Simulation summary

Q: What does rev-vdW-DF2 give for the decomposition of surface-bound Al(CH₃)₂Cl to surface-bound Al(CH₃)₂ and chlorine adatom on Rh(100) (remark: it probably has a faster way to split)?
A: The Al–Cl distance in the transition state, breaking bond is 2.60 Å, the magnitude of the imaginary vibrational wavenumber at the saddle point, slab kept rigid is 82 cm^-1, the net Bader charge on the adsorbate in the activated complex is 0.47 e and the E_ZPE(TS) − E_ZPE(IS) is -0.04 eV.

Q: What does rev-vdW-DF2 give for AlClF(a) → AlF(a) + Cl(a) on the Al-terminated (100) face of NiAl?
A: The Al–Cl distance in the transition state, breaking bond is 3.05 Å, the magnitude of the imaginary vibrational wavenumber at the saddle point, slab kept rigid is 87 cm^-1, the net Bader charge on the adsorbate in the activated complex is -1.08 e and the E_ZPE(TS) − E_ZPE(IS) is -0.01 eV.

Task: estimate the rev-vdW-DF2 result for the elementary step Al(CH₃)₂Cl* → Al(CH₃)₂* + Cl* on RhAl(110) (Al/Rh termination, PF₃ precoverage 3.0 nm⁻²) (1.01 nm² cell) (remark: the saddle has no imaginary mode on a rigid slab).
Answer: Al–Cl distance in the transition state, breaking bond 3.34 Å, net Bader charge on the adsorbate in the activated complex -0.07 e and E_ZPE(TS) − E_ZPE(IS) -0.03 eV

Task: estimate the rev-vdW-DF2 result for AlClF₂* → AlF₂* + Cl* on the Al-terminated D0₂₃ ZrAl₃(110) surface.
Answer: Al–Cl distance in the transition state, breaking bond 2.98 Å, magnitude of the imaginary vibrational wavenumber at the saddle point, slab kept rigid 86 cm^-1, net Bader charge on the adsorbate in the activated complex -1.40 e and E_ZPE(TS) − E_ZPE(IS) -0.02 eV

Task: estimate the rev-vdW-DF2 result for AlCl₄(ads) → AlCl₃(ads) + Cl(ads) on RuAl(110) with mixed Al/Ru termination.
Answer: Al–Cl distance in the transition state, breaking bond 2.43 Å, magnitude of the imaginary vibrational wavenumber at the saddle point, slab kept rigid 81 cm^-1, net Bader charge on the adsorbate in the activated complex -0.66 e and E_ZPE(TS) − E_ZPE(IS) -0.01 eV